We ran PBEsol on monoclinic calcium thallium indium bromide (CaTlInBr4) in Cm and found that its formation energy from the elements is -1.39 eV/atom.
We ran PET-OMAD-S (machine-learned potential) on delta′-NbN in P63/mmc and found that its formation energy from the elements is -1.34 eV/atom. Experimentally, NbN (hexagonal) has a formation enthalpy of -55.9 kcal/mol (298 K).
We ran r2SCAN on tetragonal intermetallic CoCuSn4 in P4/mmm and found that its formation energy from the elements is 0.06 eV/atom.
When tetragonal intermetallic Ti3Cu2 in I4/mmm is calculated with HSE06, the formation energy from the elements is -0.04 eV/atom.
We ran PBEsol on rhombohedral Al7P2Sb5 in R3m and found that its formation energy from the elements is -0.19 eV/atom.
We ran MS-PBEl on rhombohedral In4NSb3 in R3m (remark: doubtful: it includes the strain energy of another functional's geometry) and found that its formation energy from the elements is 0.22 eV/atom.
When orthorhombic intermetallic RhCu5 in Cmmm is calculated with HSE06, the formation energy from the elements is 0.00 eV/atom.
When hexagonal intermetallic BaPd3Au2 in P6/mmm is calculated with SCAN (remark: doubtful: it includes the strain energy of another functional's geometry), the formation energy from the elements is -0.56 eV/atom.
When triclinic H2InI2Br3 in P1 is calculated with MACE-MPA-0+D3(BJ) (machine-learned potential), the formation energy from the elements is -0.69 eV/atom.
When tetragonal Ta2Mo2GeSi in P4mm is calculated with LAK, the formation energy from the elements is -0.24 eV/atom.
When Ta2AuSi in P4/mmm is calculated with r2SCAN, the formation energy from the elements is -0.17 eV/atom.
We ran r2SCAN on triclinic Ag4TiGeS6 in P1 and found that its formation energy from the elements is -0.56 eV/atom.